According to PBEsol, Sr$_5$Si$_4$ in C2/m has a density of states within about 0.2 eV of the Fermi level of 0.408 states/eV per atom, a shear modulus (Hill average) of 26.45 GPa, a Young's modulus (Hill average) of 64.49 GPa, a Poisson's ratio (Hill average) of 0.219, a longitudinal speed of sound in a polycrystal of 4.535 km/s and a transverse speed of sound in a polycrystal of 2.720 km/s. According to HISS+SOC, a sheet of Ca2PbI6 in P-31m (1 layer) has an electron affinity of 3.46 eV.